Computed values

orthorhombic La₄Pt₂Pd₂As₃P (space group Imm2)
functional: r2SCAN meta-GGA
cell volume per atom: 22.2 Å³ per atom

rhombohedral BaNi₂P₂O₈ (space group R3̄), Sn substituting for P, on 1 of 8 sublattice sites
functional: GGA-PBEsol
remark: not the ground state
energy of substitution: 5.18 eV

monoclinic AlGeSe (space group C2/m)
functional: r²SCAN+D3(BJ)
Voigt–Reuss–Hill shear modulus: 22.86 GPa
VRH-averaged elastic modulus E: 56.92 GPa
ν (Hill average): 0.245

monoclinic Cu₂GaAlS₂Se₂ (space group C2), Cl substituting for S, 25% Cl doping
functional: vdW-DF
net magnetic moment of the simulation cell (spin only): 0.937 μB
highest spin moment of any atom: 0.378 μB